First-principles data

| Formula | Symmetry | System | Method | Remark | Result |
|---|---|---|---|---|---|
| hydrogen-terminated germanium (100)-(2×1) with one hydrogen atom at each end of every dimer | - | band of the C-H stretch of CH3 bonded to N (the lower in wavenumber of 2 such; one mode per cell) at the reacting site after the step Ge-H* + Hf(NEtMe)4 → Ge-NEtMe* + HfH(NEtMe)3, 1.3 nm² cell | PBEsol | not checked against measurements; the product may have lower forms | infrared band strength per cell for out-of-plane polarisation 11 km/mol |
| SrF2 (bulk) | Fm-3m | etch reaction SrF2(s) + HI(g) → SrFI(g) + HF(g) | r2SCAN+rVV10 | - | overall reaction energy, normalized per atom removed 4.16 eV |
| HCOOH* → CHOH* + O* on ethylbenzene-precovered Mo(321) (1.2 molecules/nm²) | - | 1.67 nm² cell, PhEt: ethylbenzene | harmonic transition-state theory on RPBE//rev-vdW-DF2 | - | log10(kf/s⁻¹) at 200 °C 8.9; log10(kf/s⁻¹) at 300 °C 9.6; log10(kf/s⁻¹) at 400 °C 10.1; common logarithm of the rate constant of the back reaction in s⁻¹ per site, at 300 °C and unit coverages -2.0 |
| titanium diboride (TiB2) | P6/mmm | (0001) cleavage, AlB2-type structure, cut between atomic planes 1.61 Å apart, with Ti outermost on one side and B on the other | PBEsol on rescaled r2SCAN geometries | not checked against measurements | relaxed work of separation W_sep in the 1×1 surface cell (both surfaces combined) 9.04 J/m^2; unrelaxed work of separation (both surfaces combined) 9.22 J/m^2; critical stress σc for rigid cleavage, estimated at the r²SCAN peak-stress opening 54.9 GPa |